| compound | symmetry | system | theory | remark | ¹⁷O Fermi contact term [MHz] | ¹⁷O dipolar hyperfine coupling T (A∥ = a_iso + 2T) [MHz] | ¹⁷O quadrupole coupling constant [MHz] | quadrupole asymmetry parameter | Voronoi atomic spin population ρ [electrons] | l = 0 projected spin population in the atom's PAW sphere [electrons] |
|---|---|---|---|---|---|---|---|---|---|---|
| α-quartz SiO2 | P3221 | P on Si's site, charge 0, spin 1/2, about C2 symmetry, nucleus: O with 2 Si at 1.61 to 1.62 Å, 4.09 Å from the atom with the most spin, mean of 2 alike | HSE06 | this charge is never the stable one | -4.95 | -1.80 | -5.04 | 0.28 | 0.010 | 0.001 |